DFT results

Compound & Space group & Method & Remark & Net magnetic moment [μB/atom] \\
\hline
cubic cobalt diselenide & - & r2SCAN+D4 & - & 0.33 \\
orthorhombic BaCuO$_{5}$Sm$_{2}$ & Pnma & r2SCAN+D3 & in its own antiferromagnetic order; 4f moments left out & 0.00 \\